According to LAK on r²SCAN geometries, an O atom (neighbours Ga at 1.82 Å (which has 4 O), Zn at 1.90 Å (4 O), Zn at 1.92 Å (3 O); 2.51 Å from the defect) at an O vacancy holding two H (charge +1; as two H on metals; the missing O was bonded to 3 In and 1 Zn; nearest metals Zn at 1.7 Å, In at 2.3 Å, In at 2.3 Å, In at 2.5 Å and Zn at 3.0 Å) in amorphous InGaZnO4 (remark: a learned potential made the glass; the structure isn't a minimum in HSE06; this form is never the stable one in HSE06) has a s-like net spin within the atom's PAW radius of 0.003 electrons and a p-projected spin density integrated over the atomic PAW sphere of 0.056 electrons.